Computed values

formula & symmetry & case & theory & N(E) within ~0.2 eV of E$_F$ [states/eV per atom] \\
\hline
monoclinic C$_3$Ge$_2$HfSi$_4$ & No. 8 & - & DFT (LDA) & 0.199 \\
orthorhombic ordered Sn$_{0.5}$Ge$_{2.5}$C & No. 35 & - & DFT-HSE06 & 0.056 \\
trigonal ordered In$_{0.5}$Al$_{1.5}$NAs & No. 156 & +2.4% shear deformation between [1$\bar{1}$00] and [11$\bar{2}$0] & PBEsol+D3(BJ) & 0.075 \\
trigonal titanium zirconium molybdenum carbide TiZr$_3$Mo$_2$C$_3$ & No. 156 & - & revTPSS & 1.024 \\
monoclinic Au$_2$AgNiIn$_2$ intermetallic & No. 5 & (010) plane strained biaxially by +3% & DFT (LDA) & 0.434 \\
MgNi2Si2 & I4/mmm & - & WC & 0.498 \\
orthorhombic ScPdIn intermetallic & No. 63 & - & DFT-HSE06 & 0.370 \\
Sn3S & R-3c & - & DFT-HSE06 & 0.444 \\